Calculated properties

amorphous InGaZnO4 of low density (5.24 g/cm³), O atom (bonded to 2 In and 1 Zn at 2.00 to 2.08 Å), defect-free, quenched sample 8
functional: r²SCAN
remark: such values missed their lab check; a learned potential made the glass
¹⁷O quadrupolar coupling constant C_Q: 6.03 MHz
asymmetry parameter η of the electric field gradient tensor: 0.37